1. orthorhombic AgSi4 (Fmmm): MACE-MPA-0 (machine-learned potential) (remark: doubtful: it relaxed to a cell whose proportions differ from the given one's by over 8%) formation enthalpy 0.31 eV/atom